Calculated properties

Compound  Symmetry  System  Method  Result
Hf2ZrTiO8  #3  biaxial ε_∥ = +1%, (001) plane  DFT-PBEsol  calculated VBM–CBM gap 2.90 eV
HfPtS4  #10  biaxial ε_∥ = -1.2%, (100) plane  DFT-PBE  m_h* (harmonic average over directions) 0.605 m₀